First-principles data

formula	symmetry	method	remark	result
α-ThSiO₄ (110) on top of wurtz-stannite Cu₂ZnSiS₄ (110), coincidence cell 2	-	r2SCAN+rVV10 with HSE06 band edges	-	valence-band offset (ThSiO₄ minus Cu₂ZnSiS₄) -3.39 eV; conduction-band offset (ThSiO₄ minus Cu₂ZnSiS₄) 0.716 eV
P42/mnm IrO2(100) on R32 Ni3Se2(10-11)	-	r2SCAN+rVV10	-	work per unit area to separate the interface into two free surfaces 1.34 J m-2; shortest interfacial contact distance 1.86 Å; Φ(IrO₂) − Φ(Ni₃Se₂) 1.65 eV
fcc Al (111)/monoclinic InTaO₄ (110) interface	-	r2SCAN+rVV10	-	shortest interfacial contact distance 1.86 Å; interfacial dipole 0.692 eV
bcc Li (110)/tetragonal TaMoN (001) interface, coincidence cell 2	-	r2SCAN+rVV10	-	work per unit area to separate the interface into two free surfaces 1.69 J m-2; shortest interfacial contact distance 1.93 Å; Φ(Li) − Φ(TaMoN) 0.548 eV
cubic LaAlO₃ (110) on top of perovskite GdScO₃ (100)	-	r2SCAN+rVV10 with HSE06 band edges	4f levels left out	valence-band offset (LaAlO₃ minus GdScO₃) 0.0474 eV; conduction-band offset (LaAlO₃ minus GdScO₃) -1.37 eV
R-3m Bi3Se4(0001) on I4/mmm Sr3Ti2O7(001)	-	r2SCAN+rVV10	this method failed a lab check: work of separation	work per unit area to separate the interface into two free surfaces 0.376 J m-2
Al₂Ta	Pnma	r2SCAN	-	bulk modulus B0 150 GPa
2D heterostructure InOBr/arsenene	-	r2SCAN+rVV10 with HSE06 band edges	this method failed a lab check: barrier for holes	valence-band offset (arsenene minus InOBr) 2.24 eV
Ga₂Ti₆H	Fm-3m	r2SCAN	-	crystallographic density Dx 5.47 g/cm^3; E_hull (compound itself excluded from the hull) -1 meV/atom; cohesive energy 4.42 eV per atom; DOS at EF 0.53 per eV per atom
orthorhombic RuB₂ (001)/X₁-La₂SiO₅ (10-1) interface	-	r2SCAN+rVV10	this method failed a lab check: work of separation	work per unit area to separate the interface into two free surfaces 1.26 J m-2
orthorhombic Nb₂B₃ (010)/X₁-La₂SiO₅ (100) interface	-	r2SCAN+rVV10	-	shortest interfacial contact distance 2.17 Å; interfacial dipole 2.69 eV
Fm-3m Rb2O(110) on Pm-3m Ca3SnO(110), fit 3	-	r2SCAN+rVV10 with HSE06 band edges	-	valence-band offset (Rb₂O minus Ca₃SnO) -2.81 eV; conduction-band offset (Rb₂O minus Ca₃SnO) -0.306 eV